Calculated properties

formula & functional & result \\
\hline
reaction of F$_3$Si–OSiF$_3$ with HF and H$_2$O & MP2 (Psi4) & activation barrier 0.129 eV \\
S-doped a-Ti$_{0.50}$Si$_{0.50}$/Si contact (wide-cell sample 1, dopant on Si site 8 in plane 5, with 4 Si neighbors) & HSE06+SOC & ΔE$_{seg}$ (bulk reference) -0.26 eV; ΔSBH for electrons -0.356 eV \\
a Σ3(111) grain boundary in Mo with O for its roomy atom & LDA (CP2K, on a learned potential's structure, mesh ang: 28, transmission mesh ang: 130) & RA product 0.874 fΩ m² \\
substitutional C on Ge site 1 (3 Ge and 1 Si neighbors) in the film of the amorphous Ti$_{0.50}$(Si,Ge)0.50/Si$_{0.5}$Ge$_{0.5}$ contact (sample 17) & a tunnelling model on HSE06+SOC & base-10 logarithm of the contact resistivity in Ω·cm² -8.99 \\
interstitial Sb in the amorphous film of an a-Hf$_{0.50}$Si$_{0.50}$/Si contact (site 1, 5 Hf and 5 Si neighbors, sample 2) & r2SCAN & dopant-induced volume change 18.7 Å3; residual energy after dopant removal 0.020 eV; absolute value of the volume change that persists after the dopant is removed 5.1 Å3 \\
(10-11) grain boundary in Ru with vacancies at both the loose site and the tight site & r2SCAN (our DFT code, on a learned potential's structure, mesh ang: 28, transmission mesh ang: 130) & RA product 0.267 fΩ m² \\
oxygen on +7%-strained Rh_ML/Pt(111) & RPA (VASP, free layers: 2, k points: 12, layers: 4) & oxygen adsorption energy for the coverage step from 1/2 to 1 ML -1.66 eV \\
O hopping along Si⁰-Si²⁺-O at a Si(001)/SiO2 interface, model B (entry 35: Si-Si 2.42 Å, Si-O-Si 145°) with charge +1 & HSE06 & formation energy E$_f$ with respect to the atom in crystalline silicon and a host of the same charge -1.59 eV; reaction energy of the hop 5.98 eV; migration barrier E$_m$ 6.69 eV \\
a (10-13) grain boundary in Ru with O in hole 1 and O in hole 3 & r2SCAN (CP2K, on a learned potential's structure, mesh ang: 28, transmission mesh ang: 130) & RA product 0.857 fΩ m² \\
oxygen on Ta(110), after 13.7 L of O2 at 350 K & kinetic Monte Carlo on r2SCAN (VASP) & oxygen surface coverage 0.31 ML \\
oxygen on +2%-strained Al_ML/Ag(111) & r2SCAN (VASP, free layers: 2, k points: 12, layers: 4) & E$_{ads}$(O) at 1/4 ML -4.66 eV; O–surface stretching frequency at 1/4 ML 332 1/cm \\
Sb-doped a-Ti$_{0.50}$(Si,Ge)0.50/Si$_{0.5}$Ge$_{0.5}$ interface (sample 3, dopant on Si site 4 of the film, next to 5 Ti, 1 Ge and 1 Si) & r2SCAN & dopant-induced volume change 9.84 Å3; residual energy after dopant removal -0.00065 eV; absolute value of the volume change that persists after the dopant is removed 0.40 Å3 \\
O/Hf(0001) at +0.7% strain & the mean of r2SCAN and BEEF-vdW & oxygen adsorption energy for the coverage step from 1/2 to 1 ML -5.35 eV; energy of interchanging the first and second layers of the O-covered surface 0.00 eV per atom \\
second configuration of the Σ9(221) grain boundary in molybdenum & r2SCAN (our DFT code, on a learned potential's structure) & RA product 0.943 fΩ m² \\
oxygen on a monolayer of Mo on Rh on Os(0001) & r2SCAN (VASP, free layers: 2, k points: 12, layers: 4) & E$_{ads}$(O) at 1/4 ML -4.32 eV; differential O adsorption energy from 1/4 to 1/2 ML -4.23 eV; oxygen adsorption energy for the coverage step from 1/2 to 1 ML -3.80 eV \\
O/Pd(111) after exposure to 3 L of O$_2$ at 350 K & PET-MAD (a learned potential) & ΔE$_{ads}$ for the last O atoms to adsorb -1.42 eV; average E$_{ads}$ of O -1.89 eV \\
amorphous Ti$_{0.50}$Si$_{0.50}$ contact on Si (sample 4) with Sb in place of the Si atom at site 1 in the film (adjacent to 1 Ti and 3 Si) & r2SCAN & dopant-induced volume change 8.55 Å3; residual energy after dopant removal 9e-05 eV; absolute value of the volume change that persists after the dopant is removed 0.034 Å3 \\
Si/amorphous Ti$_{0.50}$Si$_{0.50}$ interface (sample 15) with As in place of Si at site 4 of layer 2 (neighboring atoms: 1 Ti and 4 Si) & HSE06+SOC & ΔE$_{seg}$ (bulk reference) -0.57 eV; ΔSBH for electrons -0.320 eV \\
platinum diffusion step along Si(2+)-O-Si(4+) at the SiO$_2$-on-Si(110) interface with +2.0% applied strain (model D, across 30, Si-O-Si angle 163 degrees) & HSE06 (CP2K, on relaxed structures) & formation energy with respect to the atom in crystalline silicon 2.02 eV \\
substitutional B on Si site 2 (2 Ge and 2 Si neighbors) in layer 3 of the a-Ti$_{0.33}$(Si,Ge)0.67/Si$_{0.5}$Ge$_{0.5}$ interface (sample 1) & HSE06+SOC & ΔE$_{seg}$ (bulk reference) -0.04 eV; ΔSBH for electrons 0.695 eV \\
Σ13(510) grain boundary in molybdenum with carbon replacing the host atom at the compressed site & r2SCAN (VASP, on a learned potential's structure, cutoff ev: 450, mesh ang: 32, semicore: True) & GB segregation energy E$_{seg}$ per defect -1.43 eV; grain-boundary energy γ$_{GB}$ 1.06 J m-2 \\
B-for-Si substitution at plane 5, site 1 (4-fold coordinated by Si) in a-Ti$_{0.50}$Si$_{0.50}$-on-Si contact sample 5 & HSE06+SOC & ΔE$_{seg}$ (bulk reference) -0.83 eV; ΔSBH for electrons 0.980 eV \\
P in a void of the film (site 2, with 3 Ti and 5 Si as neighbours) at a contact of amorphous Ti0.50Si0.50 on Si, sample 23 & HSE06+SOC & ΔE$_{seg}$ (bulk reference) 0.52 eV; ΔSBH for electrons 0.087 eV \\
B hopping along Si⁰-Si³⁺-S(for O) at a Si(110)/SiO2 interface, model D (entry 1: Si-Si 2.29 Å, Si-O-Si 115°) at -3.0% strain with charge +1 & r2SCAN (VASP, on a learned potential's structure) & reaction energy of the hop -0.540 eV \\